Task: estimate the HSE06 hybrid DFT result for an interstitially incorporated O$_{2}$ molecule in amorphous gallium-zinc oxide (Ga:Zn molar ratio of 1:2) (void-adjacent site where it sits as triplet O$_{2}$ in charge state 0, neither O bonded to a metal) (remark: a learned potential made the glass; not checked against measurements, and a related check on crystals missed; one site in one model).
Answer: correlation energy U -0.13 eV

Task: estimate the HSE06 (relaxed in HSE06) result for a single N-for-O substitution in an amorphous oxide with cation composition In:Ga:Zn = 1:4:1 (O site, d(Ga–O) = 1.88, 1.89, 2.00 Å in the defect-free cell) (remark: a learned potential made the glass; not checked against measurements, and a related check on crystals missed; one site in one model; may include the glass's own relaxation; includes a lasting rearrangement of the glass).
Answer: correlation energy U -0.30 eV

Q: What does DD-PBE0 give for a single N-for-O substitution in an amorphous oxide with cation composition In:Ga:Zn = 5:1:3 (O site with d(O–Zn) = 1.99 Å and d(O–In) = 2.05, 2.09 Å in the defect-free cell) (remark: a learned potential made the glass; not checked against measurements, and a related check on crystals missed; a single hole may be bound too weakly; one site in one model)?
A: The correlation energy U is 1.31 eV.

Task: estimate the HISS result for a Ga dangling bond (backed by three N) near the interface of HfO2 on GaN(0001) (0.7 Å into the GaN from interface 1, the Ga face, (0001), of GaN against HfO2) (remark: one site in one model; the same calculation in HSE06 failed its lab check on Si and SiC).
Answer: disproportionation energy U_eff for 2 D^q → D^(q+1) + D^(q−1), q = 0 0.50 eV

Task: estimate the HISS result for O interstitial in an amorphous Ga-Zn mixed oxide (Ga:Zn = 5:1 by moles of metal) (at the position where it settles into a peroxide moiety at charge 0, one O bridging Ga atoms at 1.93 and 1.95 Å, the other bridging Ga atoms at 2.02 and 2.04 Å) (remark: a learned potential made the glass; not checked against measurements, and a related check on crystals missed; a single hole may be bound too weakly; one site in one model; includes a lasting rearrangement of the glass).
Answer: correlation energy U -0.52 eV

Task: estimate the DD-PBE0 result for O-site N in amorphous Ga-Zn mixed oxide ([Ga]:[Zn] = 1:1) (in place of an O atom that had two Ga neighbors at 1.80 and 1.83 Å and one Zn neighbor at 1.95 Å) (remark: a learned potential made the glass; not checked against measurements, and a related check on crystals missed; a single hole may be bound too weakly; one site in one model).
Answer: correlation energy U 0.69 eV

Q: What does r2SCAN meta-GGA give for H interstitial defect in the vicinity of the monoclinic ZrO$_{2}$(001)/a-SiO$_{2}$ interface (site in a-SiO$_{2}$ at 6.3 Å from interface no. 1, bound to 1 O in the +1 state and to 1 Si in the -1 state) (remark: one site in one model; its depth differs with its charge; the same calculation in HSE06 missed its lab check)?
A: The disproportionation energy U_eff for 2 D^q → D^(q+1) + D^(q−1), q = 0 is -1.24 eV.

Task: estimate the HISS result for oxygen interstitial (O_i) in a-In-Ga-Zn-O with In:Ga:Zn = 1:3:6 (site that forms a peroxide in charge state 0, with one O bonded to Ga at 1.92 Å and Zn at 2.23 Å and the other to Ga at 1.92 and 1.94 Å) (remark: a learned potential made the glass; not checked against measurements, and a related check on crystals missed; a single hole may be bound too weakly; one site in one model; a lower form of another sort isn't counted).
Answer: correlation energy U -1.35 eV

Task: estimate the DD-PBE0 result for a single N-for-O substitution in an amorphous InGaZnO$_{4}$ model obtained by cooling at 3 K ps⁻¹ (O site with d(O–Zn) = 1.99 Å and d(O–In) = 2.03, 2.05 Å in the defect-free cell) (remark: a learned potential made the glass; not checked against measurements, and a related check on crystals missed; a single hole may be bound too weakly; one site in one model).
Answer: correlation energy U 0.36 eV

Task: estimate the HSE06 (relaxed in HSE06) result for an O$_{2}$_i molecule in a-In-Ga-Zn-O at an In:Ga:Zn atomic ratio of 1:1:4 (void-adjacent site where it sits as triplet O$_{2}$ in charge state 0, neither O bonded to a metal) (remark: a learned potential made the glass; not checked against measurements, and a related check on crystals missed; one site in one model).
Answer: correlation energy U 0.52 eV

Task: estimate the HSE06 hybrid DFT result for near-interface oxygen vacancy in a-HfO$_{2}$/a-InGaZnO$_{4}$ (at a depth of 1.4 Å in amorphous InGaZnO$_{4}$ from interface 1, with 1 Ga and 2 Zn nearest neighbors) (remark: one site in one model; includes a wider rearrangement of the stack; the carrier is trapped on other atoms nearby; not converged with the cell's size; a lower structure may be missing; this method missed its lab check).
Answer: disproportionation energy U_eff for 2 D^q → D^(q+1) + D^(q−1), q = +1 -0.61 eV

Q: What does r2SCAN meta-GGA give for a Si dangling bond (backed by three Si, a model of the Pb1 centre) near the interface of SiO2 on Si(001) under 1.5% biaxial compression (d$_{int}$ = 1.0 Å (in Si, from interface #1)) (remark: one site in one model; the same calculation in HSE06 failed its lab check)?
A: The disproportionation energy U_eff for 2 D^q → D^(q+1) + D^(q−1), q = 0 is 0.91 eV.

Q: What does r2SCAN meta-GGA give for O-site N in amorphous In-Zn mixed oxide ([In]:[Zn] = 1:5) (at the oxygen site with four zinc nearest neighbours at 1.96, 1.99, 2.01 and 2.09 Å prior to defect formation) (remark: a learned potential made the glass; not checked against measurements, and a related check on crystals missed; a single hole may be bound too weakly; one site in one model)?
A: The correlation energy U is 0.14 eV.

Q: What does DD-PBE0 give for a single N-for-O substitution in an amorphous oxide with cation composition In:Ga:Zn = 2:1:1 (O site originally coordinated by two Zn at 1.91 and 1.95 Å and two In at 2.18 and 2.28 Å) (remark: a learned potential made the glass; not checked against measurements, and a related check on crystals missed; a single hole may be bound too weakly; one site in one model)?
A: The correlation energy U is 0.26 eV.

Task: estimate the HISS result for a near-interface Si dangling bond with three C back-bonds at nitrided SiO$_{2}$ on polar-face 4H-SiC (0.7 Å into the 4H-SiC from interface 1, the Si face, (0001), of 4H-SiC against nitrided SiO2) (remark: one site in one model; the same calculation in HSE06 failed its lab check).
Answer: disproportionation energy U_eff for 2 D^q → D^(q+1) + D^(q−1), q = 0 1.49 eV

Q: What does TASK give for interstitial H near the interface of pseudomorphic Al0.5Ga0.5N on GaN(0001) (2.4 Å into the Al0.5Ga0.5N from interface 1, the Ga face, (0001), of GaN against Al0.5Ga0.5N, bonded to 1 N at charge +1, bonded to 2 Al + 1 Ga at charge -1) (remark: one site in one model; its depth differs with its charge; the same calculation in HSE06 missed its lab check)?
A: The disproportionation energy U_eff for 2 D^q → D^(q+1) + D^(q−1), q = 0 is -1.99 eV.

Task: estimate the HSE06 (relaxed in HSE06) result for O-site N in amorphous In-Zn mixed oxide ([In]:[Zn] = 1:3) (at the oxygen position bound to zinc at 1.96, 1.96 and 1.99 Å and to indium at 2.18 Å before defect formation) (remark: a learned potential made the glass; not checked against measurements, and a related check on crystals missed; one site in one model; may include the glass's own relaxation).
Answer: correlation energy U 0.26 eV

Task: estimate the HISS result for N occupying the oxygen site in a-In$_{2}$O$_{3}$ (O site, d(In–O) = 2.04, 2.05, 2.10 Å in the defect-free cell) (remark: a learned potential made the glass; not checked against measurements, and a related check on crystals missed; a single hole may be bound too weakly; one site in one model; may include the glass's own relaxation).
Answer: correlation energy U -0.07 eV

Task: estimate the HSE06 (relaxed in HSE06) result for N on O's site in amorphous In-Ga oxide (In:Ga = 1:1) (at an O site originally bonded to Ga at 1.88 Å, Ga at 1.93 Å, In at 2.17 Å) (remark: a learned potential made the glass; not checked against measurements, and a related check on crystals missed; one site in one model).
Answer: correlation energy U -0.47 eV

Task: estimate the TASK result for a Ga vacancy near the interface of Al2O3 on GaN(0001) (6.1 Å into the GaN from interface 1, the Ga face, (0001), of GaN against Al2O3, at a site bonded to 4 N) (remark: one site in one model; not converged with the cell's size; the same calculation in HSE06 missed its lab check).
Answer: disproportionation energy U_eff for 2 D^q → D^(q+1) + D^(q−1), q = -2 0.42 eV

Task: estimate the HSE06 hybrid DFT result for O-site N in amorphous In-Zn mixed oxide ([In]:[Zn] = 2:1) (at the oxygen site with four indium nearest neighbours at 2.07, 2.15, 2.23 and 2.52 Å prior to defect formation) (remark: a learned potential made the glass; not checked against measurements, and a related check on crystals missed; a single hole may be bound too weakly; one site in one model).
Answer: correlation energy U -0.53 eV

Q: What does HISS give for O-site N in amorphous Ga-Zn mixed oxide ([Ga]:[Zn] = 2:1) (O site, d(Ga–O) = 1.84, 1.86, 1.89 Å in the defect-free cell) (remark: a learned potential made the glass; not checked against measurements, and a related check on crystals missed; a single hole may be bound too weakly; one site in one model)?
A: The correlation energy U is 0.58 eV.

Task: estimate the HISS result for a single N-for-O substitution in an amorphous oxide with cation composition In:Ga:Zn = 4:2:3 (first coordination shell of the O site before defect formation: Ga 1.82 Å, Zn 1.97 Å, Zn 2.02 Å, In 2.26 Å) (remark: a learned potential made the glass; not checked against measurements, and a related check on crystals missed; a single hole may be bound too weakly; one site in one model).
Answer: correlation energy U -0.18 eV

Q: What does HISS give for near-interface oxygen vacancy in a-Al$_{2}$O$_{3}$/a-InGaZnO$_{4}$ (at a depth of 1.6 Å in amorphous InGaZnO$_{4}$ from interface 2, with 2 In and 2 Zn nearest neighbors) (remark: one site in one model; includes a wider rearrangement of the stack; not converged with the cell's size; a lower structure may be missing; the same calculation in HSE06 missed its lab check)?
A: The disproportionation energy U_eff for 2 D^q → D^(q+1) + D^(q−1), q = +1 is -1.12 eV.